Simulation summary

Compound	Method	Remark	Result
C15 MgCu₂ (110)/columbite MgNb₂O₆ (010) interface	r2SCAN+rVV10 with HSE06 band edges	this method failed a lab check: a barrier's change between two metals on one substrate	Schottky barrier height for electrons 0.87 eV; Schottky barrier height for holes 4.31 eV
Mg0.125Cd0.1875Zn0.6875O/Mg0.25Cd0.0625Zn0.6875O on Cd0.1875Zn0.8125O(0001)	HSE06+SOC	this method failed a lab check: barrier for holes	valence-band offset (Mg₀.₁₂₅Cd₀.₁₈₇₅Zn₀.₆₈₇₅O minus Mg₀.₂₅Cd₀.₀₆₂₅Zn₀.₆₈₇₅O) 0.174 eV
Ti3Ca on amorphous HfO2	r²SCAN	a learned potential made the glass	metal work function after separation from the dielectric 2.990 eV; unrelaxed W_sep 3.495 J/m²
P63/mmc Pt2Si3(0001) on C2/m Al2O3(100)	r2SCAN+rVV10	this method failed a lab check: work of separation	work of separation per unit area 0.60 J/m²
Ir₃Ru on amorphous ZrO₂	r²SCAN	a learned potential made the glass	metal work function after separation from the dielectric 4.946 eV; unrelaxed W_sep 2.135 J/m²
crystalline Mo₃NbC₄ on amorphous ZrO₂, with 2 O/nm² at the interface	r²SCAN	a learned potential made the glass; this method failed its lab check	WF_eff 4.037 eV
monolayer MgPSe₃ stacked on monolayer BiOI	r2SCAN+rVV10	-	Eb 11.37 meV Å⁻²; interfacial distance 3.727 angstrom; potential step due to the interface dipole 0.006 eV
Y₃Ta on amorphous HfO₂	r2SCAN with HSE06 band edges	a learned potential made the glass; doubtful	Schottky barrier height for holes 4.46 eV
hexagonal Ti₅Si₃ (0001)/trigonal HfS₂ (0001) interface	r2SCAN+rVV10 with HSE06 band edges	this method failed a lab check: a barrier's change between two metals on one substrate	Schottky barrier height for electrons 0.24 eV; Schottky barrier height for holes 1.60 eV
film of amorphous Lu₂O₃ on SiGe	dielectric-dependent PBE0	a learned potential made the glass; this method failed its lab check	theoretical forbidden gap width of the dielectric 5.494 eV
crystalline V on amorphous Al₂O₃	r²SCAN	a learned potential made the glass	metal work function after separation from the dielectric 4.658 eV; unrelaxed W_sep 3.234 J/m²
P42/mnm MoO2(100) on P42/mcm AgTaF6(102)	r2SCAN+rVV10 with HSE06 band edges	this method failed a lab check: a barrier's change between two metals on one substrate	Schottky barrier height for electrons 2.81 eV; Schottky barrier height for holes 2.39 eV